DFT results

regular In-O bond in the near-interface region of Al2O3 on the cation-terminated (001) surface of In0.5Ga0.5As, 0.5 Å into the amorphous Al2O3 from interface 1, the upper cation-terminated (001) face of In0.5Ga0.5As against Al2O3, total charge 0, reaction: In-O + H2O → In-OH + H-O by HSE06 (remark: one path at one site in one model; the products have a lower arrangement; not checked against measurements) -> activation energy of the reverse reaction 0.70 eV, total-energy change from initial to final state -0.22 eV
near-interface V_O, SiO2 on Si-strained Si0.5Ge0.5(001), 5.7 Å into the amorphous SiO2 from interface 1, total charge 0, reaction: Si-Si + HF → Si-F + H-Si by RPBE (remark: one path at one site in one model; not checked against measurements) -> activation energy of the reverse reaction 3.04 eV
hydroxylated α-Al2O3(0001), with 15.3 bridging OH per nm², reaction O-AlMeCl* + O3 → O-AlCl(OOOMe)* (oxidant's insertion; following O-H* + AlMe2Cl → O-AlMeCl* + CH4; the grafted Al is bonded to one O and two OH of the surface), 1.37 nm² cell by HSE06-D3(BJ)//r²SCAN+rVV10 (remark: not checked against measurements; a barrierless path may exist; a higher saddle may lie on the way; one determinant describes ozone poorly; the saddle covers only a later part of the step; the saddle covers only part of the step) -> reverse reaction barrier 2.30 eV